First-principles data

Within SOGGA11, SnSi2Ge4C in Pm is found to have a mixing energy relative to SnSi6C and SnGe6C in the Pm structure of 30.10 meV atom⁻¹.